EAM (force field) gives Ag8Al3 (C2/m, no. 12) a frequency of the lowest Γ-point optical mode (negative values denote imaginary frequencies) of 51.92 cm⁻¹.
LDA gives a (010)-oriented slab of Mg5CdS6 (~11 Å thick ({110} of the parent cubic lattice), outermost S replaced by Te) (remark: doubtful) a vacuum work function of 4.2 eV.
r²SCAN gives a neutral Cr vacancy (14-fold site) in Cr8Rh (I4/mmm) (27-atom cell, Rh-rich) a defect formation energy of 2.8 eV.
HSE06 gives CoMg2In2 (P4/mmm) a volume per atom of 23 Å3/atom.